Simulation summary

1. Rb2HgGeSe4 (space group I-4): PBEsol (remark: without LO-TO splitting) highest zone-center phonon 265 cm-1
2. CsAuH3 (space group No. 139): PBEsol (remark: without LO-TO splitting) highest zone-center phonon 1927 cm-1
3. CdHgSSe (space group Pmn21): Stillinger-Weber (force field) (remark: without LO-TO splitting) highest zone-center phonon 348 cm-1
4. IrGeP (space group Pmn21): PBEsol (remark: without LO-TO splitting) highest zone-center phonon 461 cm-1